DFT results

Sn2CdMgAs4 (I-4); r2SCAN+rVV10 shifted to the HSE06 gap; refractive index at 589 nm (E ⊥ c): 4.11; n (E ∥ c, λ = 589 nm): 4.30
Pb2HgNpO6 (R3); r2SCAN shifted to the HSE06 gap; refractive index at 589 nm (E ⊥ c): 2.54; n (E ∥ c, λ = 589 nm): 2.49
Pb4BaS5 (Immm); r2SCAN+rVV10 shifted to the HSE06 gap; refractive index na at 589 nm: 3.91; b-axis refractive index at 589 nm: 4.04; n (E ∥ c, λ = 589 nm): 3.74
NpNaCl4 (Imma); r2SCAN+rVV10 shifted to the HSE06 gap; refractive index na at 589 nm: 1.63; b-axis refractive index at 589 nm: 1.72; n (E ∥ c, λ = 589 nm): 1.70
CaH2At2 (C2/m); r2SCAN+rVV10 shifted to the HSE06 gap; refractive index at 13° from [001] at a wavelength of 589 nm: 1.95; b-axis refractive index at 589 nm: 2.00; real part of the refractive index at 589 nm with the electric field 13° off the a axis: 2.02
cobalt metaphosphate (C2/c); r2SCAN+U shifted to the HSE06 gap; index of refraction at 589 nm approximately perpendicular to the bc-plane: 1.64; b-axis refractive index at 589 nm: 1.65; refractive index at 9° from [001] at a wavelength of 589 nm: 1.66
LaI2F (P63/mmc); r2SCAN+rVV10 shifted to the HSE06 gap; refractive index at 589 nm (E ⊥ c): 2.14; n (E ∥ c, λ = 589 nm): 2.21
ZnSrPoO (P63mc); r2SCAN shifted to the HSE06 gap; refractive index at 589 nm (E ⊥ c): 2.97; n (E ∥ c, λ = 589 nm): 2.47
Ni2YSbO6 (R3); r2SCAN+U shifted to the HSE06 gap; refractive index at 589 nm (E ⊥ c): 2.04; n (E ∥ c, λ = 589 nm): 2.01
NpMnCd2O6 (R-3); r2SCAN+U shifted to the HSE06 gap; refractive index at 589 nm (E ⊥ c): 3.13; n (E ∥ c, λ = 589 nm): 3.86
CeAsO3 (P21/c); r2SCAN+U shifted to the HSE06 gap; b-axis refractive index at 589 nm: 2.00; real part of the refractive index at 589 nm with the electric field 34° off the a axis: 2.01; refractive index at 47° from [001] at a wavelength of 589 nm: 2.05
cesium tetrathioantimonate (Pnma); r2SCAN+rVV10 shifted to the HSE06 gap; refractive index na at 589 nm: 2.05; b-axis refractive index at 589 nm: 2.05; n (E ∥ c, λ = 589 nm): 2.03
BiTlNaRb (R3m); r2SCAN+rVV10 shifted to the HSE06 gap; refractive index at 589 nm (E ⊥ c): 4.36; n (E ∥ c, λ = 589 nm): 3.41
TlKB2Br8 (R-3); r2SCAN+rVV10 shifted to the HSE06 gap; refractive index at 589 nm (E ⊥ c): 1.91; n (E ∥ c, λ = 589 nm): 1.90
ZrYLi2F8 (I-4); r2SCAN shifted to the HSE06 gap; refractive index at 589 nm (E ⊥ c): 1.53; n (E ∥ c, λ = 589 nm): 1.54
Ca3P4 (Fdd2); r2SCAN shifted to the HSE06 gap; refractive index na at 589 nm: 4.37; b-axis refractive index at 589 nm: 3.50; n (E ∥ c, λ = 589 nm): 4.09
NaY2SbO6 (R3); r2SCAN shifted to the HSE06 gap; refractive index at 589 nm (E ⊥ c): 1.87; n (E ∥ c, λ = 589 nm): 1.84
Ba2BO3Br (P-3m1); r2SCAN shifted to the HSE06 gap; refractive index at 589 nm (E ⊥ c): 1.78; n (E ∥ c, λ = 589 nm): 1.75
NiInGaF6 (P312); r2SCAN+U shifted to the HSE06 gap; refractive index at 589 nm (E ⊥ c): 1.65; n (E ∥ c, λ = 589 nm): 1.63
CsZn2BO3Cl2 (R32); r2SCAN shifted to the HSE06 gap; refractive index at 589 nm (E ⊥ c): 1.57; n (E ∥ c, λ = 589 nm): 1.58
AlNa3S3 (P21/c); r2SCAN shifted to the HSE06 gap; real part of the refractive index at 589 nm with the electric field 36° off the a axis: 1.95; refractive index at 45° from [001] at a wavelength of 589 nm: 1.99; b-axis refractive index at 589 nm: 1.99
Sr7O(BO3)4 (C2/c); r2SCAN shifted to the HSE06 gap; real part of the refractive index at 589 nm with the electric field 39° off the a axis: 1.73; refractive index at 39° from [001] at a wavelength of 589 nm: 1.73; b-axis refractive index at 589 nm: 1.74
MgCaCl4 (P2/m); r2SCAN+rVV10 shifted to the HSE06 gap; index of refraction at 589 nm approximately perpendicular to the bc-plane: 1.68; b-axis refractive index at 589 nm: 1.72; refractive index at 4° from [001] at a wavelength of 589 nm: 1.73
C6H9GdO9 (P21); r2SCAN+rVV10 shifted to the HSE06 gap; refractive index at 24° from [001] at a wavelength of 589 nm: 1.59; b-axis refractive index at 589 nm: 1.60; real part of the refractive index at 589 nm with the electric field 51° off the a axis: 1.63